First-principles data

the reaction Cu(dmap)2* → Cu(CH3N(CH3)CH2C(CH3)O)(dmap)* + H* on Al-terminated θ-CuAl2(001), dmap: 1-dimethylamino-2-propoxide by harmonic transition-state theory on RPBE//rev-vdW-DF2 (remark: a bond is so stretched that an adsorbate may be little more than its pieces; the barrier may be too low, as DFT didn't follow the whole path; the barrier may be far too high, as the path may not begin at the reactant's lowest pose) → 200 °C forward rate constant, log10(k/s⁻¹) 1.8, 300 °C forward rate constant, log10(k/s⁻¹) 4.0, 400 °C forward rate constant, log10(k/s⁻¹) 5.5
MgO (Fm-3m, cubic), Ti_Mg–Li_Mg complex, charge +1, atom: O with 1 Ti at 1.93 Å, 4 Mg at 2.10 to 2.26 Å and 1 Li at 2.25 Å, 1.9 Å from the defect by r2SCAN ΔSCF (remark: such values missed their lab check) → O 1s core-electron binding energy shift (ΔCEBE) relative to the pristine lattice 0.82 eV, initial-state contribution to the O 1s core-level shift relative to the perfect crystal 1.38 eV, ΔEB(O 1s) due to final-state effects (vs. the pristine host) -0.56 eV
ZnO (wurtzite), Sc content 8.33% of cation sites, compensating cation vacancies 4.17% of cation sites, stress-free, one quasi-random Zn42Sc4O48 cell, single domain by DFT (r2SCAN) (remark: the same calculation in r2SCAN+rVV10 missed its lab check) → 31 component of the piezoelectric strain tensor d -9.9 pm/V, 15 component of the piezoelectric strain tensor d -10.3 pm/V
Zr on Mo's site beside O on S's site in free-standing monolayer 2H-MoS2 by rev-vdW-DF2 (remark: not checked against measurements) → formation energy when neutral (from hcp Zr, O2 gas, bcc Mo and α-S) -2.15 eV
bixbyite In2O3 (Ia-3), Se on O's site, net spin 0 μB at charge +4 and 1 μB at charge +3 by DD-r2SCAN + one-dimensional multiphonon theory with HSE06 coupling (remark: it has rearranged away from the named sites; one charge is never the lowest (negative U); from an extrapolated curve; other routes probably dominate; such values missed their lab check badly, and real capture can be far faster) → electron-capture cross section of the +4 charge state at 300 K, direct multiphonon process 6.9e-17 cm²
sapphire (Al2O3), Cu_i, net spin 1 μB at charge 0 and 0 μB at charge -1, in a metastable form at charge 0 by DFT (r2SCAN) (remark: one charge is never the lowest (negative U); one vibration describes it poorly; from an extrapolated curve; such values missed their lab check) → HR factor, q = -1, starting at the q = 0 geometry 31
amorphous gallium zinc oxide with an atomic Ga:Zn ratio of 1:5, Zn atom (bonded to 4 O at 1.92 to 2.02 Å), defect-free, quenched sample 7 by r2SCAN with semicore states (remark: such values missed their lab check; a learned potential made the glass) → ⁶⁷Zn quadrupole coupling constant (C_Q) 27.1 MHz
non-crystalline InGaZnO4 formed by cooling at 270 kelvin per picosecond, In atom (bonded to 5 O; to 6 O without the defect; 3.96 Å from the defect) at an O vacancy with one H 4.0 Å away (charge -1; as H on metal; the missing O was bonded to 2 In and 1 Ga; the metals nearest to the vacant site are Zn at 1.7 Å, In at 2.0 Å, In at 2.5 Å, Zn at 3.0 Å and Ga at 3.5 Å) by DFT (r2SCAN) (remark: such values missed their lab check, which had only other elements; a learned potential made the glass; it may ionize in a larger cell; metals trap two of the electrons, and in HSE06 such forms are almost never as stable as charge +1) → ¹¹⁵In quadrupole coupling C_Q (eQV_zz/h) -110 MHz, ηQ 0.87
amorphous In-Ga oxide (In:Ga = 1:5), O atom (bonded to 3 Ga; 2.96 Å from the defect) at an O vacancy (charge +2; the missing O was bonded to 3 Ga; nearest metals Ga at 1.8 Å, Ga at 2.3 Å, Ga at 2.4 Å, Ga at 2.5 Å and In at 3.5 Å) by LAK on r2SCAN geometries (remark: such values missed their lab check; a learned potential made the glass) → C_Q (e²qQ/h) of ¹⁷O 5.66 MHz
gas-phase abstraction V(N(CH3)2)4 + CH3 → V(CH3NCH2)(N(CH3)2)3 + CH4 by transition-state theory with Eckart tunneling on PW6B95-D3(BJ)//ωB97X-D3(BJ) (remark: not checked against measurements) → log10(k∞/cm³ molecule⁻¹ s⁻¹) at 100 °C -15.0, log10(k∞/cm³ molecule⁻¹ s⁻¹) at 200 °C -14.5, log10(k∞/cm³ molecule⁻¹ s⁻¹) at 300 °C -14.2, log10(k∞/cm³ molecule⁻¹ s⁻¹) at 400 °C -13.9
HfZrO4 (Cmmm), Ca on Zr's site by DFT (r2SCAN) → Bader charge on Ca for defect charge state q = 0 1.57 e, Bader charge on Ca for defect charge state q = -2 1.58 e
monoclinic HfO2, H_i–Ta_Hf complex, charge -1, spin 1/2, about C1 symmetry, nucleus: O with 2 Hf at 2.01 to 2.09 Å, 1 Ta at 2.09 Å and 1 H at 2.14 Å, 2.09 Å from the atom with the most spin by PBEsol on HSE06 geometries → ¹⁷O Fermi contact term 1.87 MHz, anisotropic ¹⁷O hyperfine coupling constant b (A∥ = a + 2b) -3.43 MHz, ¹⁷O quadrupole coupling constant -1.88 MHz, atomic spin population (Voronoi partitioning) 0.038 electrons
TiSi (Pnma, orthorhombic), interstitial Mg (Mg_i) diffusion, axes b < c < a by DFT (r2SCAN) → Q_Bader(Mg), lowest-energy state 1.44 e, magnetic moment of Mg in the lowest-energy state 0 μB, defect-induced volume change upon relaxation, lowest-energy state 24.9 Å³, shortest Mg-Si distance in the lowest-energy state 2.37 Å, shortest Mg-Ti distance in the lowest-energy state 2.62 Å
Cl substituting for Si at the metastable form of the coincidence interface of C54 TiSi2(001) with N-terminated TiN(111), most stable site, one solute atom per 1.38 nm², matched at 7:19 surface cells, rotated by 4.2°, TiN strained by -3.1% and -3.6%, with a the shortest axis and c the longest by DFT (r2SCAN) (remark: an idealized interface, with no sites tried inside the TiN; the clean interface may be only metastable) → smallest Cl-Ti spacing around the Cl solute 2.57 Å, smallest Cl-Si spacing around the Cl solute 2.87 Å, smallest Cl-N spacing around the Cl solute 3.46 Å, net atomic charge of the Cl solute (Bader) -0.75 e, atomic volume of the Cl solute (Voronoi) 19.0 Å³
Te-doped BAs (F-43m, 6.25% of As sites substituted, 2.3×10²¹ cm⁻³), periodic array of neutral dopants, at the undoped r2SCAN lattice, no spin-orbit coupling by TASK on r2SCAN geometries (remark: not checked against measurements) → calculated host Eg without dopants 1.574 eV
single Ta atom adsorbed on Al(111) at a biaxial strain of −1.5% by r2SCAN+rVV10 (remark: this method missed its lab check on metal adatoms) → adatom adsorption energy E_ads (gas-phase atom as zero, negative if bound) -4.343 eV
amorphous indium zinc oxide with an atomic In:Zn ratio of 1:1, O atom (bonded to 4 In; 3.68 Å from the defect) at an O vacancy holding two H (charge +2; as one H on metal and a hydroxyl; the missing O was bonded to 3 In; nearest metals In at 1.9 Å, In at 2.3 Å, In at 2.7 Å, Zn at 3.3 Å and Zn at 3.4 Å) by HSE06 on r2SCAN geometries (remark: such values missed their lab check; a learned potential made the glass; includes a lasting rearrangement of the glass; the sign means little, as η is near 1) → C_Q (e²qQ/h) of ¹⁷O -1.00 MHz
vapor-phase oxidative addition (OA) step RhCl3 + GeH4 → RhH(GeH3)Cl3 by PBE0-D3(BJ)//ωB97X-D3(BJ) (remark: the same calculation in ωB97M-V missed its lab check on transition metals' reaction enthalpies; a ground state's spin is unsure; a species has a lower, rearranged form) → H(products) − H(reactants) at 298 K -92.0 kJ/mol
BN (F-43m, cubic), V_B–O_N complex, charge +1, spin 3/2, about C3v symmetry, nucleus: N with 3 B at 1.53 Å, with the most spin, mean of 3 alike by r2SCAN on HSE06 geometries (remark: a state with opposed spins is lower; not HSE06's ground state; in a test radical the isotropic part was over 25% off the all-electron value) → a_iso(¹⁴N) 20.1 MHz, dipolar hyperfine coupling T of ¹⁴N (A∥ = A_iso + 2T) 12.3 MHz
Li-doped CdTe (F-43m, 9.0×10²⁰ cm⁻³, 6.25% of Cd sites substituted), periodic array of neutral dopants, at the undoped r2SCAN+rVV10 lattice by DFT (r2SCAN) (remark: the same calculation in HSE06 missed its lab check) → Δm*_opt/m*_opt due to SOC (undoped host, rigid bands, same p) 15 %
clean Ge(001)-(2×1) apart from the reaction site, reaction SiHCl2* → SiHCl* + Cl* (decomposition of an adsorbed fragment; the group's Cl moves to a surface Ge atom that is bonded to its site, and its Si atom bonds to a surface Ge atom that is bonded to its site) at neighbouring atoms of two dimers in one row (Ge-SiHCl2 and Ge-H), 2.56 nm² cell by rev-vdW-DF2//r2SCAN+rVV10 (remark: not checked against measurements; the reference surface relaxed to a lower form) → reaction energy into the product at the optimal site identified 0.43 eV
ferroelectric o-phase (Pca21) Hf0.5Zr0.5O2 (001) layer between two grounded Mo (110) contacts, 8 cation planes thick, ordered alloy, bcc Mo strained to fit the film, abrupt single-domain model, polarization counted from cubic fluorite, with 1/2 F added for each outermost cation at its top interface, polarized away from the top interface by RPBE on r2SCAN+rVV10 geometries (remark: not checked against measurements) → out-of-plane electric field Ez inside the film (negative if antiparallel to P) 1.3 MV/cm
zinc-blende GaAs (F-43m), As on Ga's site next to Ga on As's site, charge -1, spin 1/2, about C3v symmetry, nucleus: Ga with 1 Ga at 2.39 Å and 3 As at 2.47 to 2.50 Å, 4.63 Å from the atom with the most spin, mean of 3 alike by hybrid DFT (HSE06) (remark: this charge is never the stable one) → atomic spin population (Voronoi partitioning) 0.003 electrons, integrated s spin density inside the atomic PAW sphere -0.001 electrons, d-orbital spin population in the atom's PAW sphere 0.001 electrons
amorphous indium zinc oxide with an atomic In:Zn ratio of 1:2, O atom (bonded to 2 In and 2 Zn; 3.06 Å from the defect) at an O vacancy (charge 0; the missing O was bonded to 1 In and 2 Zn; nearest metals Zn at 1.6 Å, Zn at 1.6 Å, In at 1.9 Å, Zn at 3.3 Å and Zn at 3.4 Å) by HSE06 on r2SCAN geometries (remark: such values missed their lab check; a learned potential made the glass) → C_Q (e²qQ/h) of ¹⁷O -2.43 MHz